DFT results

At the LDA+U level, AgNiB₂Br₈ [P3̄m1, #164] shows a DOS spin polarization near E_F of -80.18 % and a maximum local spin moment of 1.079 μB. According to revM06, LaH₂Br [R3̄m, #166] (applied [112̄0]–[0001] shear of +2.25%) has a computed electronic band gap of 5.0 eV. At the MACE-MPA-0 (machine-learned potential) level, ordered Al₀.₂₅Ga₀.₇₅Sb₀.₅As₀.₅ [R3m, #160] shows an average volume per atom of 27 Å³ per atom. According to DFT (r2SCAN), GdCaPTe [R3m, #160] has a B_0 of 58 GPa. According to r²SCAN+D3(BJ), S [C2221] (remark: doubtful: it relaxed to a cell whose proportions differ from the given one's by over 8%) has a m_e* of 0.64 m₀. At the r²SCAN+SOC level, Mo₂W₃Ta₂ [R3̄m, #166] (remark: doubtful: it includes the strain energy of another functional's geometry) shows a formation energy of -0.1 eV/atom. At the DFT (r2SCAN) level, Ni₄La₂P₃ [I4̄m2, #119] shows an elastic constant C33 of 230.1 GPa, an elastic constant C44 of 63.77 GPa, a Voigt-Reuss-Hill Poisson ratio ν_VRH of 0.288, an aggregate compressional wave velocity V_P of 5.693 km/s, a polycrystalline transverse sound velocity of 3.104 km/s and a Debye temperature (elastic) of 406.3 K. According to DFT (r2SCAN), PbFeCu [P4/nmm, #129] has a near-Fermi-level density of states (DOS, window half-width ≈ 0.2 eV) of 0.606 states/eV per atom, a DOS spin polarization near E_F of -40.52 %, a Voigt–Reuss–Hill shear modulus of 32.16 GPa, an E_Hill of 85.53 GPa, an elastic constant C11 of 118.2 GPa and an elastic constant C12 of 96.26 GPa. According to DFT (r2SCAN), ZnCdMgSe₃ [P6₃mc, #186] (6 GPa) has a computed electronic band gap of 1.8 eV. At the DFT (r2SCAN) level, AlHf₄C₃ [P6₃/mmc, #194] shows a computed electronic band gap of 0.0 eV. According to hybrid DFT (HSE06), Sc₃Sb₂Se [Immm, #71] has a frequency of the lowest Γ-point optical mode (negative values denote imaginary frequencies) of 65.96 cm-1. According to M08-SO, Hg3Zn3Se4Te2 [P3m1] has a computed electronic band gap of 1.4 eV.